* Ru(chd) adsorbed on Ru(10-15), chd: 1,3-cyclohexadiene: rev-vdW-DF2 shortest bond from adsorbate Ru to surface Ru 2.51 Å, shortest bond from adsorbate C to surface Ru 2.14 Å, longest C-C bond length within the adsorbate 1.54 Å, longest Ru-C bond length within the adsorbate 2.44 Å, Ru-H bond length within the adsorbate 1.96 Å, C-H bond length within the adsorbate 1.17 Å
* amorphous SiO2, reaction Si-O + HCl → Si-Cl + H-O of one molecule with one Si-O bond, at one 1.62 Å bond picked for a low transition state, with the attacked Si bonded to 4 O, and the leaving O to 2 Si at an angle of 128° to the bond: rev-vdW-DF2 on r2SCAN+rVV10 geometries (remark: barely checked against measurements; a learned potential made the glass; probably about 0.2 eV too low, to judge by coupled cluster on molecules; the highest of 2 saddles; a higher saddle may lie on the way) transition-state energy (relative to the free gas and the empty glass) 0.58 eV, activation barrier (from the molecule's lowest state beside the bond) 0.85 eV
* amorphous phase of InGaZnO$_4$ (270 K/ps quench), Ga atom (bonded to 4 O; 3.45 Å from the defect) at interstitial H (charge +1; as a hydroxyl; nearest metals Ga at 2.4 Å, Zn at 2.4 Å, Zn at 2.6 Å, Zn at 2.9 Å and Zn at 3.2 Å): LAK on r2SCAN geometries (remark: such values missed their lab check; a learned potential made the glass) quadrupole coupling C_Q of ⁷¹Ga 16.1 MHz
* gas-phase dissociative ionization e⁻ + Mo(NtBu)H → MoH + NtBu⁺ (rearranged) + 2 e⁻: B2GP-PLYP-D3(BJ)//ωB97X-D3(BJ) (remark: not checked against measurements) thermochemical threshold energy at 0 K 10.33 eV